DFT results

Q: What does r2SCAN meta-GGA give for Ag3BiF7 (space group Cm)?
A: The largest magnetic moment from the spin density integrated over an atomic sphere is 0.30 μB.